{"formula": "cadmium(II) selenide", "sg": "F-43m", "case": "stretched along [100], otherwise unconstrained", "xc": "DFT (r2SCAN)", "remark": "past the first instability in r2SCAN", "true stress σ at a tensile strain of 27.5% [GPa]": 12.1, "true stress σ at a tensile strain of 30% [GPa]": 13.4, "true stress σ at a tensile strain of 32.5% [GPa]": 14.6, "true stress σ at a tensile strain of 35% [GPa]": 15.7, "true stress σ at a tensile strain of 37.5% [GPa]": 16.7, "true stress σ at a tensile strain of 40% [GPa]": 17.6}
{"formula": "aluminium nitride", "sg": "P63mc", "case": "ordered B-for-Al substitution (1 per 4 Al sites), wurtzite structure, neutral Al3BN4 cell of symmetry Cm, B fills whole (0001) planes, in tension along [0001], other stresses relaxed", "xc": "DFT (r2SCAN)", "remark": "the cell distorts with no load, and only one orientation of that was followed; B has broken a bond, so the cell is no longer wurtzite", "true stress σ at a tensile strain of 15% [GPa]": 53.4, "true stress σ at a tensile strain of 17.5% [GPa]": 54.4, "true stress σ at a tensile strain of 18.8% [GPa]": 53.8, "true stress σ at a tensile strain of 20% [GPa]": 51.7}
{"formula": "gallium(III) antimonide", "sg": "F-43m", "case": "stretched along [111], otherwise unconstrained", "xc": "DFT (r2SCAN)", "true stress σ at a tensile strain of 1% [GPa]": 0.97, "true stress σ at a tensile strain of 2.5% [GPa]": 2.47, "true stress σ at a tensile strain of 5% [GPa]": 4.72, "true stress σ at a tensile strain of 7.5% [GPa]": 6.68, "true stress σ at a tensile strain of 10% [GPa]": 8.21, "true stress σ at a tensile strain of 12.5% [GPa]": 9.31}
{"formula": "copper monoiodide", "sg": "F-43m", "case": "stretched along [100], otherwise unconstrained", "xc": "DFT (PBEsol)", "remark": "past the first instability in r2SCAN", "true stress σ at a tensile strain of 45% [GPa]": 14.5, "true stress σ at a tensile strain of 47.5% [GPa]": 14.9, "true stress σ at a tensile strain of 50% [GPa]": 15.3, "true stress σ at a tensile strain of 52.5% [GPa]": 15.6, "true stress σ at a tensile strain of 55% [GPa]": 15.8, "true stress σ at a tensile strain of 57.5% [GPa]": 15.9}
{"formula": "boron monoarsenide", "sg": "F-43m", "case": "stretched along [111] with all other stress components relaxed to a constant 2 GPa hydrostatic tension, stress and strain in excess of their hydrostatic values", "xc": "DFT (r2SCAN)", "true stress σ at a tensile strain of 14.1% [GPa]": 26.0, "true stress σ at a tensile strain of 15% [GPa]": 25.9, "true stress σ at a tensile strain of 16.2% [GPa]": 25.1, "true stress σ at a tensile strain of 17.5% [GPa]": 23.3}
{"formula": "carborundum", "sg": "P63mc", "case": "6H, tensile loading ∥ [0001], uniaxial stress state", "xc": "DFT (PBEsol)", "true stress σ at a tensile strain of 1% [GPa]": 5.24, "true stress σ at a tensile strain of 2.5% [GPa]": 12.7, "true stress σ at a tensile strain of 5% [GPa]": 24.0, "true stress σ at a tensile strain of 7.5% [GPa]": 33.6, "true stress σ at a tensile strain of 10% [GPa]": 41.0, "true stress σ at a tensile strain of 12.5% [GPa]": 46.1}
{"formula": "tantalum trialuminide", "sg": "I4/mmm", "case": "D0₂₂, [101] uniaxial-stress tension (transverse and shear stresses zero)", "xc": "DFT (PBEsol)", "true stress σ at a tensile strain of 15% [GPa]": 19.2, "true stress σ at a tensile strain of 17.5% [GPa]": 18.7}
{"formula": "CoFe", "sg": "Pm-3m", "case": "in tension along [111], other stresses relaxed", "xc": "DFT (r2SCAN)", "remark": "past the first instability in PBEsol", "true stress σ at a tensile strain of 20% [GPa]": 30.6, "true stress σ at a tensile strain of 22.5% [GPa]": 31.2, "true stress σ at a tensile strain of 25% [GPa]": 31.5, "true stress σ at a tensile strain of 27.5% [GPa]": 31.7, "true stress σ at a tensile strain of 30% [GPa]": 31.5, "true stress σ at a tensile strain of 32.5% [GPa]": 31.2}
{"formula": "zirconium boride", "sg": "P6/mmm", "case": "AlB2 structure, under uniaxial tensile stress along [10-10]", "xc": "DFT (PBEsol)", "true stress σ at a tensile strain of 1% [GPa]": 5.34, "true stress σ at a tensile strain of 2.5% [GPa]": 12.7, "true stress σ at a tensile strain of 5% [GPa]": 23.2, "true stress σ at a tensile strain of 7.5% [GPa]": 30.3, "true stress σ at a tensile strain of 10% [GPa]": 33.5, "true stress σ at a tensile strain of 11.2% [GPa]": 34.3}
{"formula": "wolfram", "sg": "Im-3m", "case": "ordered Ni-for-W substitution (1 per 16 W sites), uncharged W15Ni ordered cell, symmetry Pm-3m, pulled along [100] under uniaxial stress", "xc": "DFT (r2SCAN)", "true stress σ at a tensile strain of 13.5% [GPa]": 26.2, "true stress σ at a tensile strain of 15% [GPa]": 25.9, "true stress σ at a tensile strain of 17.5% [GPa]": 24.0}
{"formula": "scandium(III) nitride", "sg": "Fm-3m", "case": "stretched along [110], otherwise unconstrained", "xc": "DFT (PBEsol)", "remark": "past the first instability in r2SCAN", "true stress σ at a tensile strain of 22.5% [GPa]": 46.0, "true stress σ at a tensile strain of 25% [GPa]": 47.2, "true stress σ at a tensile strain of 27.5% [GPa]": 47.8, "true stress σ at a tensile strain of 30% [GPa]": 47.9, "true stress σ at a tensile strain of 32.5% [GPa]": 47.7, "true stress σ at a tensile strain of 35% [GPa]": 47.2}
{"formula": "Mo5Si3", "sg": "I4/mcm", "case": "W5Si3-type structure, in tension along [110], other stresses relaxed", "xc": "DFT (r2SCAN)", "true stress σ at a tensile strain of 1% [GPa]": 3.68, "true stress σ at a tensile strain of 2.5% [GPa]": 8.62, "true stress σ at a tensile strain of 5% [GPa]": 15.5, "true stress σ at a tensile strain of 7.5% [GPa]": 20.5, "true stress σ at a tensile strain of 10% [GPa]": 24.1}